DFT results

Q: What does r2SCAN+rVV10 give for the reaction MoF6 → MoF5* + F* on wurtzite-phase ZnO(0001) hydroxylated to a coverage of 5.6 bridge-bonded OH per nm² (1.08 nm² cell) (remark: other bonds change too; the polar slab has an unscreened field)?
A: The QTAIM charge of the reacting Zn atom at the transition state is 1.37 e, the QTAIM charge of the reacting O atom at the transition state is -0.90 e, the QTAIM charge of the reacting Mo atom at the transition state is 3.08 e and the QTAIM charge of the reacting F atom at the transition state is -0.78 e.